Sc2MnAgC (P4/mmm), +1.5% shear strain between [001] and [110] | DFT (PBEsol) | net magnetic moment μ: 0.00 μB per atom
Cd2FeO3Cl (P4/nmm, #129) | rev-vdW-DF2 | net magnetic moment μ: 0.59 μB per atom
Hf2SnO (Fdd2, #43), pressurized to 2 GPa | DFT (r2SCAN) | density of states within about 0.2 eV of the Fermi energy: 0.232 states/eV per atom
Ta7Pt6 (R-3m, #166), -1.5% [11-20] uniaxial strain, lateral dimensions fixed | DFT (PBEsol) | calculated band-gap energy: 0.00 eV
Re5Ni (P4/mmm, #123) | DFT (r2SCAN) (remark: doubtful: it includes the strain energy of another functional's geometry) | enthalpy of formation: 0.12 eV/atom
In6NP4As (P3m1) | DFT (PBEsol) (remark: without LO-TO splitting) | ω_max(Γ): 485 cm^-1
Cd2Hg3ZnS6 (P3m1, #156) | hybrid DFT (HSE06) | electron effective mass m*: 0.12 m0
MgInSnSb (P4mm, #99) | r2SCAN-L | mean atomic volume: 26.1 Å³ per atom
CsKMgPb (Ama2, #40) | SCAN | total energy with respect to the P21/m structure: 9.31 meV per atom
cassiterite (SnO2) | LAK | total energy with respect to the Fd-3m structure: -302.0 meV per atom
C7H5NS5 (P-1), -1.5% uniaxial strain along [100] | PBEsol+D3(BJ) | calculated lowest direct band-gap energy E_dir: 1.238 eV
WNb3S7Te (Pm, #6), pressurized to 1.5 GPa | hybrid DFT (HSE06) | calculated band-gap energy: 0.00 eV